| Formula | Space group | Functional | Result | experiment |
|---|---|---|---|---|
| Heusler Pd2MnGe | Fm-3m | r2SCAN meta-GGA | magnetisation μ_0M 0.85 T; P(E_F) -6 % | saturation moment per atom 0.8 μB (L21, spontaneous magnetisation at 4.2 or 5 K) |
| PaSiBr | R3̄m | r2SCAN+rVV10 | magnetisation μ_0M 0.17 T; P(E_F) 30 % | - |
| Sr₂MnO₃Cl | P4/nmm | r2SCAN meta-GGA | magnetisation μ_0M 0.42 T; P(E_F) 100 % | - |
| CsMoH₂Br₈ | P1̄ | r2SCAN+U+rVV10 | magnetisation μ_0M 0.034 T | - |